Calculated properties

At the HSE06 level, Co_C in diamond (C) (charge -2, spin 3/2, about Td symmetry, nucleus: C with 4 C at 1.49 to 1.56 Å, 2.56 Å from the atom with the most spin, mean of 12 alike) shows a ¹³C hyperfine tensor eigenvalue with the smallest absolute value of -0.24 MHz, an A(¹³C) principal value (second largest in magnitude) of -0.72 MHz, a largest-magnitude principal value of the ¹³C hyperfine tensor of 2.08 MHz and a core contribution to A_iso(¹³C) of 0.19 MHz.